{"compound": "monoclinic As2Se3", "space_group": "C2/m", "system": "substitutional Mg impurity at the As site, 4i Wyckoff site, 6 Se neighbours, mean distance 2.68 Å", "method": "DFT-HSE06", "shortest Mg–Se bond length, q = +1 [Å]": 2.63, "Δr(Mg) from the lattice site, q = +1 [Å]": 0.36, "shortest Mg–Se bond length, q = -1 [Å]": 2.66, "Δr(Mg) from the lattice site, q = -1 [Å]": 0.12}